Simulation summary

With MACE-MPA-0 (machine-learned potential), we obtain for a (010)-oriented surface of AsGa$_{3}$InN$_{3}$ in Cm (8.7 Å film) a surface energy per unit area of 0.40 J m⁻². Calculations on K$_{2}$PtSb$_{2}$ in Cmcm with DFT (PBEsol) yield a m$_{e}$* of 0.15 m_0. With HSE12, we obtain for ordered Sn$_{0.125}$Ge$_{0.75}$Si$_{0.125}$ in I$\bar{4}$ a calculated energy band gap of 0.88 eV. With r2SCAN+rVV10, we obtain for a (10$\bar{1}$0)-oriented surface of Ga$_{3}$Hf$_{3}$NiRh$_{2}$ in P$\bar{6}$2m (6.1 Å film) a surface energy per unit area of 2.49 J m⁻². Calculations on Al$_{3}$Cu$_{4}$Ir$_{3}$ in P$\bar{1}$ with optB88-vdW yield a density of electronic states g(E) within roughly 0.4 eV on either side of the Fermi level of 0.474 states/eV per atom. Calculations on the point defect O$_{Cl}$ in Br$_{2}$ClHK$_{4}$ in P2/m (1 in 4) with r2SCAN meta-GGA yield a ΔE$_{sub}$ of 2.96 eV. Calculations on a neutral O vacancy (site 9 of 12) in BaPdI4O12 in P1 (36-atom cell, from the pure elements) with SevenNet-l3i5+D3(BJ) (machine-learned potential) yield a ΔE$_{f}$ of 1.52 eV. Calculations on a (100)-oriented surface of indium bismuthide in P4/nmm (7.3 Å film) with r2SCAN+D3(BJ) (remark: doubtful) yield a work function Φ of 4.06 eV. Calculations on a (11$\bar{2}$0)-oriented surface of AsC$_{2}$Hf$_{4}$Se in P$\bar{6}$m2 (5.1 Å film) with v2-sregTM yield a work function Φ of 3.85 eV. Calculations on ordered Sn$_{0.5}$Ge$_{0.5}$Se$_{0.875}$S$_{0.125}$ in P1 with r2SCAN+rVV10 yield an average distance between Se and its 3 nearest neighbours of 2.669 angstrom. With DFT (PBEsol), we obtain for ordered BaCuP$_{0.5}$Sb$_{0.5}$ in Amm2 a unit-cell edge length a of 9.342 angstrom, a b-axis length of 4.350 angstrom, a cell parameter along the c axis of 7.541 angstrom, a crystallographic density D$_{x}$ of 6.009 g/cc, an average nearest-neighbour interatomic distance of 2.785 angstrom and an average distance between Sb and its 3 nearest neighbours of 2.513 angstrom. With HSE06 hybrid DFT, we obtain for a (10$\bar{1}$0)-oriented surface of Au$_{2}$CuNi$_{3}$Sn$_{6}$ in P$\bar{3}$1m (6.1 Å film) a density of electronic states g(E) within roughly 0.2 eV on either side of the Fermi level of 0.383 states/eV per atom. Calculations on Co$_{4}$Ga$_{3}$Ge in P4/mmm with r2SCAN meta-GGA (remark: doubtful) yield a lowest q = 0 optical phonon frequency ν$_{opt}$ (minus sign if imaginary) of 70.81 cm-1. With v2-sregTM, we obtain for a (001)-oriented surface of Ga$_{2}$Mg$_{5}$Rh$_{4}$ in P$\bar{1}$ (22.4 Å film) a density of electronic states g(E) within roughly 0.2 eV on either side of the Fermi level of 0.330 states/eV per atom. Calculations on Ag$_{2}$AlCuSn in Fmm2 with r2SCAN+D3(BJ) (remark: doubtful: the cell and its end members may not have kept one structure) yield an enthalpy of mixing ΔH$_{mix}$ from the I4/mmm end members Ag$_{2}$CuSn$_{2}$ and Ag$_{2}$CuAl$_{2}$ of 67.28 meV/atom. With optB88-vdW, we obtain for the point defect Bi$_{As}$ in AsCdPSi in I2$_{1}$2$_{1}$2$_{1}$ (25% Bi) a calculated maximum bandgap in the neighbourhood of the Fermi energy of 0.481 eV and a calculated HOMO-LUMO gap of 0.481 eV.